Compound  Space group  Case  Functional  Remark  Result
polar orthorhombic hafnia  No. 29  N substitutional on O, on the O site with 3 Hf neighbours at a mean 2.10 Å, net spin 0 μB at charge +1 and 1 μB at charge 0  HISS  this method missed its lab check  (+1/0) thermodynamic transition level above the valence band edge 2.23 eV; donor ionization energy (+1/0) 4.74 eV
substitutional defect Ca_Mo in an unsupported 2H-MoS2 sheet one monolayer thick  -  -  dielectric-dependent range-separated hybrid r2SCAN  such values missed their lab check  (-1/-2) thermodynamic transition level above the valence band edge 2.34 eV; (-1/-2) thermodynamic transition level below the conduction band edge 0.41 eV; ε(-1/-2) vs. vacuum -4.32 eV
hexagonal La2O3  P-3m1  Co on La's site, net spin 5 μB at charge +1 and 4 μB at charge 0  HISS  this method missed its lab check  (+1/0) thermodynamic transition level above the valence band edge 1.04 eV; donor ionization energy (+1/0) 4.86 eV
quartz (silicon dioxide)  No. 154  pair made of a Ge substitutional on Si and a C substitutional on Si, net spin 0 μB at charge 0 and 1 μB at charge -1  DFT-HSE06  one charge is never the lowest (negative U)  acceptor ionization energy (0/-1) 6.73 eV; (0/-1) thermodynamic transition level below the conduction band edge 1.09 eV
m-zirconium dioxide  -  pair made of an O vacancy and an Y substitutional on Zr, in its lowest form at each charge  DD-r2SCAN  not checked against measurements  acceptor ionization energy (0/-1) 4.94 eV; dε(0/-1)/dP, referenced to the VBM 7 meV/GPa; shift per unit pressure of the (0/-1) trap depth measured from the conduction band edge, EC − ET -5 meV/GPa
rhombohedral yttrium oxyfluoride  -  Co substitutional on Y  DD-RSH-CAM  less sure for a partly filled d or f shell; the host's gap may be too wide; this method missed its lab check  acceptor ionization energy (0/-1) 3.50 eV; (0/-1) thermodynamic transition level below the conduction band edge 5.02 eV; (-1/-2) thermodynamic transition level above the valence band edge 7.65 eV; (-1/-2) thermodynamic transition level below the conduction band edge 0.88 eV
HZO  No. 7  pair made of a Zr vacancy and an O vacancy, on the O site with 1 Hf + 2 Zr neighbours at a mean 2.11 Å, net spin 0 μB at charge -2 and 1 μB at charge -3  DFT-HSE06  -  (-2/-3) thermodynamic transition level above the valence band edge 5.05 eV; (-2/-3) thermodynamic transition level below the conduction band edge 0.57 eV
rhombohedral perovskite LAO  -  pair made of a N substitutional on O and a Hf substitutional on Al, in its lowest form at each charge  DFT-HSE06  not checked against measurements  (+2/0) thermodynamic transition level above the valence band edge 1.40 eV
beta-silicon nitride  -  pair made of a N vacancy and a P substitutional on Si, on the N site with 3 Si neighbours at a mean 1.74 Å, net spin 1 μB at charge -1 and 0 μB at charge -2  DFT-HSE06  one charge is never the lowest (negative U)  (-1/-2) thermodynamic transition level above the valence band edge 4.24 eV; (-1/-2) thermodynamic transition level below the conduction band edge 1.52 eV
t-tellurium  -  Mn interstitial  DFT-HSE06  an unsure finite-size correction; a lower state may be missing; spin-orbit coupling matters here, and is left out; less sure for a partly filled d or f shell; this method missed its lab check  (+2/+1) thermodynamic transition level above the valence band edge 0.47 eV; (+2/+1) thermodynamic transition level below the conduction band edge 0.14 eV
O on Te's site beside O on Te's site in the same plane in free-standing monolayer 2H-MoTe2  -  -  DFT-HSE06  such values missed their lab check  (+1/0) thermodynamic transition level above the valence band edge -0.15 eV; donor ionization energy (+1/0) 1.72 eV; ε(+1/0) vs. vacuum -5.36 eV; acceptor ionization energy (0/-1) 1.34 eV; (0/-1) thermodynamic transition level below the conduction band edge 0.23 eV; ε(0/-1) vs. vacuum -3.87 eV
alpha-gallium(III) nitride  -  pair made of a F interstitial and a P substitutional on N, net spin 0 μB at charge +3 and 1 μB at charge +2, in a metastable form at charge +2  HISS  it has rearranged away from the named sites; one charge is never the lowest (negative U); this method missed its lab check  (+3/+2) thermodynamic transition level above the valence band edge 2.85 eV; (+3/+2) thermodynamic transition level below the conduction band edge 1.21 eV
As2Se3  C2/m  Pb on As's site, on the 4i site with 3 Se neighbours at a mean 2.47 Å  DD-RSH-CAM + a hydrogenic model with r2SCAN's band mass  spin-orbit coupling matters here, and is left out; this method missed its lab check  acceptor ionization energy (0/-1) 0.00 eV; (0/-1) thermodynamic transition level below the conduction band edge 0.94 eV
diamond cubic silicon  -  pair made of a substitutional Al dopant and a substitutional Al dopant, net spin 0 μB at charge 0 and 1 μB at charge -1  HISS  this method missed its lab check  acceptor ionization energy (0/-1) 0.62 eV; (0/-1) thermodynamic transition level below the conduction band edge 0.80 eV
4H-silicon carbide  -  pair made of a B substitutional on Si and an Al substitutional on Si, in its lowest form at each charge  DFT-HSE06  not checked against measurements  acceptor ionization energy (0/-1) 0.45 eV; dε(0/-1)/dP, referenced to the VBM 1 meV/GPa; shift per unit pressure of the (0/-1) trap depth measured from the conduction band edge, EC − ET 1 meV/GPa
silicon carbodiimide nitride  No. 41  Sc substitutional on Si  DFT-HSE06  less sure for a partly filled d or f shell; a charge may not be stable; the carriers may be the host's own; the host's gap may be too narrow; not checked against measurements  (+1/0) thermodynamic transition level above the valence band edge 0.10 eV; donor ionization energy (+1/0) 5.69 eV